With r²SCAN, we obtain for AuSnP2 (C2/m) an imaginary part of the interband dielectric function at 3 eV of 14 and an imaginary part of the interband dielectric function at 5 eV of 8.9.

With r2SCAN with spin–orbit coupling, we obtain for CoMn3Sc2 (Cmcm) a m_orb(Co) for M ∥ a of 0.033 μB and an orbital magnetic moment of cobalt with spins along the b axis of 0.034 μB.

With r²SCAN, we obtain for Al4Ca2IrPt (Amm2) an elastic stiffness constant C11 of 127 GPa, an elastic stiffness constant C12 of 70.4 GPa, an elastic stiffness constant C13 of 29.9 GPa, an elastic stiffness constant C22 of 162 GPa, an elastic stiffness constant C23 of 22.8 GPa and an elastic stiffness constant C33 of 84.0 GPa.

With r²SCAN, we obtain for Gd2O2OsP2Ru (P-4m2) a magnetic moment per atom of 0.00 Bohr magnetons per atom.

With r²SCAN, we obtain for CaGa3Zn2 (P6/mmm) a maximum ρλ over the transport axes of 10.4 ×10⁻¹⁶ Ω m².

With r²SCAN, we obtain for La3Cu2Al3 (Cmcm) (remark: metallic, and in good metals electrons carry most of the heat) a K/G of 1.81, a longitudinal wave velocity of 3.86 km/s, a transverse speed of sound of 2.17 km/s, an average sound velocity of 2.42 km/s, a TD of 253 K and a κL,min of 0.56 W/mK.

Calculations on AsCd2FO4 (C2/c) with r²SCAN yield an energy offset between the first and second valence bands of 0.02 eV.

With r²SCAN, we obtain for Li4Pu3AsS8 (R-3m) an average Bader charge of Li of 0.91 e, an average Bader charge of Pu of 1.79 e, an average Bader charge of As of 0.94 e and an average Bader charge of S of -1.24 e.